1. hexagonal Mg2Ni, biaxial ε∥ = +1%, (11-20) plane: EAM (force field) (remark: doubtful: it relaxed to a cell whose proportions differ from the given one's by over 8%) energy relative to the unstrained cell 0.882 meV/atom, mean in-plane stress, positive in tension 0.711 GPa